DFT results

tin cluster (n = 3) on a monolayer MoSe2 support, most stable configuration found, no reaction with the surface / DFT (PBEsol) (remark: the same calculation in r2SCAN+rVV10 missed its lab check; the program warned about an electronic state) / binding energy per atom against free atoms (positive if bound) 2.43 eV